At the r2SCAN level, TaSbO5 [I4mm] shows an electron effective mass of 0.90 m_0.

According to PBE, cubic barium metatitanate [Pm-3m] ((001) in-plane biaxial strain of +3%, no out-of-plane cell relaxation) has an electron effective mass of 0.65 m_0. As measured, BaTiO3 (P4mm) has an electron mass of 6.5 m_e (n-type).

At the rVV10 level, GeInSb3S7 [P3m1] shows an electron effective mass of 0.23 m_0.

According to PBEsol, SnGeO4 [Pnc2] ((001) in-plane biaxial strain of +3%, no out-of-plane cell relaxation) has an electron effective mass of 0.13 m_0.

According to PBE, La3TaO7 [Cmmm] (-1% (001) biaxial strain) (remark: doubtful) has an electron effective mass of 0.92 m_0.

According to PBE, Sr4Al2TaNbO12 [I4/mmm] (remark: doubtful) has an electron effective mass of 0.43 m_0.

At the PBE level, Sc2PbHfO6 [R-3] (at 3 gigapascals) (remark: doubtful) shows an electron effective mass of 0.78 m_0.

According to r2SCAN, CdGeO3 [R-3c] has an electron effective mass of 0.21 m_0.

According to PBE, Sc2InAlN4 [P2/m] (uniaxial [001] strain of +1.5%) has an electron effective mass of 0.52 m_0.

According to PBE+D3(BJ), HfSn3S2Se6 [P3m1] has an electron effective mass of 0.49 m_0.

At the PBE level, magnesium silicon diphosphide (MgSiP2) [Pna21] (remark: doubtful) shows an electron effective mass of 0.56 m_0.

According to r2SCAN, SnGeSi2O8 [C2] (uniaxial [100] strain of +0.8%) has an electron effective mass of 0.59 m_0.